Computed values

crystal, system, method, remark, result
(Si0.53Ge0.47)O2 glass, -, r2SCAN, a learned potential made the glass, static dielectric constant 4.364
amorphous Fe66Co24B10, -, r2SCAN, a learned potential made the glass, harmonic specific heat at 100 K 0.236 J/g·K; harmonic specific heat at 150 K 0.328 J/g·K; harmonic specific heat at 200 K 0.378 J/g·K; harmonic specific heat at 250 K 0.408 J/g·K; harmonic specific heat at 300 K 0.427 J/g·K; harmonic specific heat at 400 K 0.448 J/g·K
"glassy iron-cobalt-niobium (60 at.% Fe, 29 at.% Co and 11 at.% Nb)", -, r2SCAN, a learned potential made the glass; some cells are partly ordered, harmonic specific heat at 500 K 0.399 J/g·K; harmonic specific heat at 600 K 0.402 J/g·K
SiB0.326C0.239N0.609 glass (ρ = 2.865 g/cm³), -, r2SCAN+rVV10, a learned potential made the glass, harmonic specific heat at 100 K 0.187 J/g·K; harmonic specific heat at 150 K 0.352 J/g·K; harmonic specific heat at 200 K 0.504 J/g·K; harmonic specific heat at 250 K 0.634 J/g·K; harmonic specific heat at 300 K 0.741 J/g·K; harmonic specific heat at 400 K 0.898 J/g·K
amorphous Ga23La22Te55 oxide, -, r2SCAN+rVV10, a learned potential made the glass, harmonic specific heat at 100 K 0.187 J/g·K; harmonic specific heat at 150 K 0.257 J/g·K; harmonic specific heat at 200 K 0.308 J/g·K; harmonic specific heat at 250 K 0.346 J/g·K; harmonic specific heat at 300 K 0.374 J/g·K; harmonic specific heat at 400 K 0.410 J/g·K
amorphous Ta73Ti27 oxide, -, r2SCAN+rVV10, a learned potential made the glass, electronic contribution to the dielectric constant 4.64; static dielectric constant 23.1
GeO2 glass, "B_{Ge}, mean over sites, Fermi level at the valence band's top, against α-rhombohedral B and Ge", r2SCAN, the same calculation in HSE06 failed its lab check; a learned potential made the glass, formation energy of the 0 charge state 0.26 eV; formation energy of the -1 charge state 1.56 eV
"glassy iron-cobalt-niobium (65 at.% Fe, 18 at.% Co and 17 at.% Nb)", -, r2SCAN, a learned potential made the glass; this method failed its lab check, phonon thermal conductivity at 300 K 0.86 W/m·K